Calculated properties

When Ag2Ga2TeSe3 [C2] (temperature: 300) is calculated with PET-MAD, anharmonic (SCPH), static frequency at 300 K, on a structure that the potential relaxed and DFT didn't, the static frequency of the lowest-lying zone-centre optic mode at 300 K by SCPH with a machine-learning interatomic potential is 23 cm-1.

We ran PET-MAD, anharmonic (SCPH), static frequency at 300 K, on a structure that the potential relaxed and DFT didn't on O10 Sn2 Ti3 [Cmm2] (temperature: 300) and found that its static frequency of the lowest-lying zone-centre optic mode at 300 K by SCPH with a machine-learning interatomic potential is 56 cm-1.

We ran PET-OMAD, anharmonic (SCPH), static frequency at 300 K, on a structure that the potential relaxed and DFT didn't on wolframite indium tantalate (temperature: 300) and found that its static frequency of the lowest-lying zone-centre optic mode at 300 K by SCPH with a machine-learning interatomic potential is 105 cm-1.

We ran PET-MAD, anharmonic (SCPH), static frequency at 300 K, on a structure that the potential relaxed and DFT didn't on chalcopyrite silver aluminum sulfide (temperature: 300) and found that its static frequency of the lowest-lying zone-centre optic mode at 300 K by SCPH with a machine-learning interatomic potential is 37 cm-1.

When CaPdBi2 [P4/nmm] (temperature: 300) is calculated with PET-OMAD, anharmonic (SCPH), static frequency at 300 K, on a structure that the potential relaxed and DFT didn't, the static frequency of the lowest-lying zone-centre optic mode at 300 K by SCPH with a machine-learning interatomic potential is 30 cm-1.

When Y7Pt3 [P63mc] (temperature: 300) is calculated with PET-OMat, anharmonic (SCPH), static frequency at 300 K, on a structure that the potential relaxed and DFT didn't, the static frequency of the lowest-lying zone-centre optic mode at 300 K by SCPH with a machine-learning interatomic potential is 30 cm-1.

We ran PET-OMat, anharmonic (SCPH), static frequency at 300 K, on a structure that the potential relaxed and DFT didn't on In2Ti2O7 [C2/m] (temperature: 300) and found that its static frequency of the lowest-lying zone-centre optic mode at 300 K by SCPH with a machine-learning interatomic potential is 108 cm-1.

When Ba5Si8O21 [C2/c] (temperature: 300) is calculated with PET-MAD, anharmonic (SCPH), static frequency at 300 K, on a structure that the potential relaxed and DFT didn't, the static frequency of the lowest-lying zone-centre optic mode at 300 K by SCPH with a machine-learning interatomic potential is -30 cm-1.

We ran PET-OMAD, anharmonic (SCPH), static frequency at 300 K, on a structure that the potential relaxed and DFT didn't on Ca1 In5 O8 [F4̄3m] (temperature: 300) and found that its static frequency of the lowest-lying zone-centre optic mode at 300 K by SCPH with a machine-learning interatomic potential is 81 cm-1.

We ran PET-MAD, anharmonic (SCPH), static frequency at 300 K, on a structure that the potential relaxed and DFT didn't on Ba1 Cu1 F1 Te1 [P4/nmm] (temperature: 300) and found that its static frequency of the lowest-lying zone-centre optic mode at 300 K by SCPH with a machine-learning interatomic potential is 30 cm-1.

When Ag2MoO4 [Fd-3m] (temperature: 300) is calculated with PET-MAD, anharmonic (SCPH), static frequency at 300 K, on a structure that the potential relaxed and DFT didn't, the static frequency of the lowest-lying zone-centre optic mode at 300 K by SCPH with a machine-learning interatomic potential is 53 cm-1.